At the PBEsol ΔSCF on r²SCAN+rVV10 geometries level, a Cl atom (bonded to 3 Ru of the surface) of the adsorbed product of the step HfCl4 → HfCl3* + Cl* on bare Ru(0001) (coverage 0.99 per nm²) (remark: its lab check passed, but had no case like this; the product may have lower forms) shows a core-level Cl 2p3/2 binding energy (from the Fermi level, calibrated to one measured line) of 198.98 eV.